First-principles data

| formula | system | functional | shortest F-Ru distance from the solute [Å] | Bader charge of the F solute [e] | Voronoi volume of the F solute [Å³] |
|---|---|---|---|---|---|
| F at the (20-21)[1-210] symmetric tilt grain boundary of hcp Ru | most stable site, one solute atom per 0.72 nm² | r2SCAN meta-GGA | 2.12 | -0.70 | 14.1 |